Calculated properties

Compound, Symmetry, System, Theory, Remark, Result
interstitial-type N defect near the boundary of non-crystalline SiO2 on non-crystalline InGaZnO4, -, "1.8 Å into the amorphous InGaZnO4 from interface 2, bonded to 1 Ga + 2 O at charge +3, bonded to 1 In + 1 O + 1 Si + 1 Zn at charge -1", hybrid DFT (HSE06), one site in one model, "spin-only total magnetic moment of the supercell, charge state 0 1 Bohr magnetons; shortest bond length of the N atom, to O, charge state 0 1.344 Å; partial charge of the nitrogen atom from intrinsic atomic orbitals, charge state 0 -0.46 e; largest Hirshfeld-projected spin on any one atom, an N atom, charge state 0 0.64 Bohr magnetons"
otherwise hydrogen-saturated 2×1 silicon (001) surface, -, "band of the antisymmetric deformation of GeH3 bonded to Ge (4 modes per cell) at the reacting site after the step Ge2H6(g) → GeH3* + GeH3* (at the two atoms of one dimer (bare Ge and bare Ge)), 2.4 nm² surface cell", r2SCAN+rVV10, not checked against measurements; the product may have lower forms, absolute IR intensity A per cell (E-field perpendicular to the surface) 5.5 km/mol
Si2N2O, Cmc21, "Cr on Si's site, net spin 3 μB at charge -1 and 4 μB at charge -2", DD-r2SCAN + one-dimensional multiphonon theory with HSE06 coupling, "depends on where the coupling is taken; such values missed their lab check badly, and real capture can be far faster", "direct non-radiative multiphonon capture cross-section for electrons at 300 K, defect initially in charge state -1 4.1e-21 cm²"
a shorted capacitor of polar (Pca21) HfO2 (001) between W(110) electrodes, -, "8 cation planes thick, bcc W strained to fit the film, abrupt single-domain model, polarization counted from cubic fluorite, with 1/2 H added for each outermost cation at its top interface, polarized toward the top interface", r2SCAN+rVV10, not checked against measurements, "out-of-plane zero-field polarization of the structure at the film center, relative to cubic fluorite 57.2 μC/cm2; mid-film electric displacement 58.0 μC/cm2; out-of-plane strain at the film center relative to bulk with the same in-plane lattice parameters -0.2 %; mean cation–anion relative polar displacement along the plane normal in the bulk 0.29 Å"
hydrogenated amorphous carbon (a-C:H) with 36% H (modelled as C96H54), -, "reaction C-C + HBr → C-Br + H-C of one molecule with one C-C bond, at one 1.55 Å bond picked for a low product, with the attacked C bonded to 1 H and 2 C, and the leaving C to 1 H and 3 C at angles of 103°, 114° and 117° to the bond, in the product", r2SCAN+rVV10, the glass is a bond-switching model; the molecule splits at another bond first, Bader charge on the attacked C atom -0.02 e; q_Bader(leaving C) 0.03 e; AIM charge on the bromine atom from the reactant molecule -0.05 e; net Bader charge on the transferring H 0.02 e
B penetration into stepped Ir(211), -, "1.4 B nm⁻², initial state: lowest-energy site ≤ 2.15 Å deep, final state: lowest-energy site 2.15–4.3 Å deep", RPBE + harmonic transition-state theory on rescaled rev-vdW-DF2 geometries and vibrations, not checked against measurements, base-10 logarithm of the rate constant in s⁻¹ at 200 °C -11.2; base-10 logarithm of the rate constant in s⁻¹ at 300 °C -7.0; base-10 logarithm of the rate constant in s⁻¹ at 400 °C -4.0
"(0001)-oriented AlN with three-quarters of a monolayer of fluorine atoms, referenced to the topmost aluminum layer", -, "surface Al atom (bonded to 3 N, and to C of the adsorbate; 1.8 Å below the adsorbate-free surface's top heavy atom) beside intact adsorbed CO, adsorbate coverage of 1.00 per nm²", r2SCAN+rVV10, the slab has an unscreened polarization field; a bond of the surface opens, minimum bond distance r_min(Al–N) 1.87 Å; Al-N bond length (max) 1.88 Å; substrate–adsorbate bond distance d(Al–C) 2.12 Å
rock-salt PbSe, Fm-3m, interstitial W, DD-RSH-CAM, a lower state may be missing; this method missed its lab check on levels, 0–0 transition energy for hole capture starting from charge state +3 0.36 eV; relaxation energy for hole capture in charge state +3 0.17 eV; mean phonon energy ħω for hole capture at q = +3 15 meV; lower bound on the electron–phonon coupling strength (Huang–Rhys S) for hole capture at defect charge +3 11.5; crossing-point barrier for nonradiative multiphonon hole capture by the center in charge state +3 0.05 eV
"4H polytype SiC(11-20), adsorbed H coverage 22.4 nm⁻² on the initially clean surface", -, "reaction H(g) → H(surface), 1.07 nm² supercell", rev-vdW-DF2//r2SCAN+rVV10, "r2SCAN+rVV10 missed its lab check on metals; a rebuilt layer, which a real surface needn't reach", mean energy change of the reaction on going from zero to this coverage -3.19 eV
OH-functionalized amorphous SiO2 (4.1 groups/nm²), -, "reaction O-SiMe2Cl* + H2O → O-SiMe2(OH)* + HCl (co-reactant's ligand exchange; following O-H* + SiMe2Cl2 → O-SiMe2Cl* + HCl; the grafted Si is bonded to one O of the surface), cell area 1.45 nm²", RPBE//r2SCAN+rVV10, r2SCAN+rVV10 missed its lab check on barriers; one patch of a glass that a learned potential made, transition-state energy above the adsorbed reactants 1.21 eV; ΔETS (vs. separated reactants) 0.96 eV; reverse barrier from the adsorbed products 1.13 eV
antipolar orthorhombic Pbca Hf0.5Zr0.5O2, -, "Hf16Zr16O64 SQS supercell, one configuration, matched to the polar phase's (011) plane at -1% biaxial strain, own lowest-energy orientation", r2SCAN+rVV10, not checked against measurements, energy above the polar Pca2_1 film -19.2 meV per formula unit
fluorine-terminated Ge(111) surface, -, "reaction H(g) + F* → HF(g) (abstraction by a radical) at a surface Ge atom, 1.25 nm² supercell", r2SCAN+rVV10, -, "ΔZPE‡ (transition state minus adsorbed state) 0.00 eV; ZPE correction to the transition state energy, referenced to the separated reactants 0.01 eV; ZPE correction to the adsorption energy of the unreacted adsorbed state 0.01 eV"
the reaction Ru(acac)2(CO)2* → Ru(CH3C(O)CHC(CH2)O)(acac)(CO)2* + H* on Ru(10-15) precovered with 4.1 CH3 per nm², -, "1.69 nm² cell, acac: acetylacetonate", RPBE//rev-vdW-DF2, it binds differently on the clean surface, "transition-state destabilisation relative to the clean surface, both energies referenced to the gas (positive = less stable) 2.24 eV"
H diffusion along the coincidence-site-lattice interface between Mo(110) and Ta-terminated WC-structured TaN(0001), -, "15:14 surface unit cells, twist angle 0.4°, in-plane strain in TaN of 1.4% and -0.7%", DFT (r2SCAN), this method missed its lab check; an idealized interface, segregation energy relative to the most stable site in bulk Mo (negative = favourable) -0.83 eV
monoclinic HfO2, "P21/c, #14", "Mg–Si defect pair (Mg_{Hf}–Si_{Hf}), energetically preferred configuration in each charge state", DFT (r2SCAN), not checked against measurements, "P_min (q = -2, EF at VBM), lowest principal value of the elastic dipole tensor Pij (P > 0 for expansion) -9.9 eV; elastic dipole P_mid (intermediate eigenvalue, positive for outward expansion of the crystal), charge -2, EF = VBM 1.3 eV; elastic dipole tensor, max. principal value (q = -2, EF at VBM, > 0 for expansion) 9.2 eV"
Se at the Cu(111)/bcc Ta(110) coincidence interface, -, "one solute atom per 0.78 nm², with Ta strained 3.1% and -2.7% to fit a 14:10 surface-cell match at 10.2° rotation", DFT (r2SCAN), "this method missed its lab check; an idealized interface, with no sites tried inside the Ta; the conductor would break within itself first", "solute-induced change in the work of separation per solute atom in the Rice-Wang model, solute on the Ta side after fracture (negative = embrittling) -3.48 eV; ΔW_sep per unit area, solute staying with the Ta slab on separation -0.72 J/m2"
an extra Co atom in borophosphosilicate glass with three B and two P to 14 Si, -, "charge +2, Fermi level at mid-gap, mean over cells' lowest sites", r2SCAN+rVV10 on r2SCAN geometries, not checked against measurements; the glass is a bond-switching model, solution energy referenced to bulk Co 2.71 eV; formation energy with μ_Co set to the energy of an isolated Co atom -2.19 eV
Mo atom inserted into amorphous ZrO2, -, "total charge +3, EF halfway between the band edges, sample mean over cells with the metal at each cell's lowest-energy site", DFT (r2SCAN), not checked against measurements; a learned potential made the glass, solution energy referenced to bulk Mo -0.40 eV; formation energy with μ_Mo set to the energy of an isolated Mo atom -6.01 eV
Al2SbAs, P-4m2, "Ca on Al's site, an ordered alloy", hybrid DFT (HSE06), a lower state may be missing; a charge may not be stable; a further charge may be stable; not checked against measurements, maximum stable charge state 1 e
"In2O3:I (Ia-3, 4.17% of O sites, [I] = 1.9×10²¹ cm⁻³)", -, "periodic dopants in the neutral charge state, lattice vectors of the r2SCAN-relaxed undoped host, spin-orbit effects omitted", DFT (r2SCAN), not checked against measurements, "computed ⟨EIB⟩ − EV of the lowest gap impurity band 0.19 eV; computed bottom of the lowest-lying impurity band within the bandgap, relative to the VBM 0.11 eV; computed lowest gap impurity band, upper edge above the VBM 0.28 eV; occupation of the lowest impurity band in the band gap 100 %; percentage of the lowest impurity band in the gap residing on I 22 %; projection onto I's neighbours of the lowest-lying in-gap impurity band 5 %"
*CH3CH(CH)N → *CH3C(CH)N + *H on the Co/Si-terminated CoSi2(110) facet, -, -, harmonic transition-state theory on optB88-vdW//rev-vdW-DF2, the same calculation in rev-vdW-DF2 missed its lab check on barriers, "log₁₀ of the forward rate constant kf (s⁻¹) at 200 °C 6.5; log₁₀ of the forward rate constant kf (s⁻¹) at 300 °C 7.7; log₁₀ of the forward rate constant kf (s⁻¹) at 400 °C 8.6; log₁₀(k_−1/s⁻¹), reverse step, per site with θ = 1 for each reacting adsorbate, T = 300 °C 6.7"
reaction AlH(CH3)2* → AlH(CH3)* + CH3* on Al-terminated γ-TiAl(110) precovered with 17.5 Al per nm², -, supercell area of 1.37 nm², r2SCAN+rVV10//rev-vdW-DF2, "the same calculation in rev-vdW-DF2 missed its lab check on clean surfaces' barriers; the barrier may be far too high, as the top wasn't joined to the reactant; no saddle, as the path falls straight to the products; the slab's lower magnetic state isn't used", E_max(proposed path) − E(separately adsorbed products) 0.29 eV; E_max(proposed path) − E(gas-phase reactant) -1.21 eV
Ruddlesden-Popper Sr5Ti4O13 with 1 La for Sr and 1 Sc for Ti in 2 formula units, -, "lowest arrangement found, stress-free, space group P1, the ideal Ruddlesden-Popper cell's axes a ≤ b", r2SCAN+rVV10, "not checked against measurements; the cell is polar, so this may be a frozen ferroelectric's response; includes local shifts around the defects", polarization estimated from nominal ionic charges 3.3 μC/cm2
loss of Cl⁻ from SnCl3(O2CH) on gas-phase electron attachment to leave neutral SnCl2(O2CH), -, -, CCSD(T)//ωB97X-D3(BJ), not checked against measurements, thermochemical reaction threshold ΔE(0 K) 0.03 eV